According to DFT (PBEsol), the (10-10) surface of wurtzite GaSb (P63mc) (11.2 Å film) has an E_surf of 0.5 J/m2.